Zn2SeO in P-4m2; DFT (PBEsol); bulk modulus K: 94 GPa
YRh2GaPb in P4/nmm; MACE-MPA-0 (machine-learned potential); arithmetic mean of the Voigt and Reuss shear moduli: 18.37 GPa; VRH Young's modulus: 51.94 GPa; single-crystal elastic constant C11: 112.6 GPa; single-crystal elastic constant C12: 83.66 GPa; single-crystal elastic constant C13: 99.68 GPa; single-crystal elastic constant C33: 131.5 GPa
VFe2 in Fd-3m; MACE-MPA-0 (machine-learned potential); average volume per atom: 12.1 Å3/atom
Sc2Rh4Ag2B in I4/mmm, #139; DFT (PBEsol); lowest zone-center optical phonon frequency (negative if imaginary): 86.51 1/cm
ScNiCr2O6 in R3, #146, -3.6% uniaxial deformation along [11-20]; MACE-MPA-0 (machine-learned potential); average volume per atom: 10.3 Å3/atom
Ba2LaTaO6 in C2/m, #12, uniaxial ε_[100] = +1%, ε_⊥ = 0; DFT (PBEsol); strain energy per atom: 0.862 meV/atom; longitudinal stress in uniaxial tension (+) or compression (−): 2.079 GPa
Ni2ZrSnO6 in R3, spins alternating (0001) planes; sX-LDA (remark: doubtful: it includes the strain energy of another functional's geometry); total energy relative to the FM-initialised calculation: -0.49 meV per Ni atom
HfMnCoSn in F-43m, #216, with the lattice vectors of TiMnCoSn; BEEF-vdW; calculated electronic band gap: 0.00 eV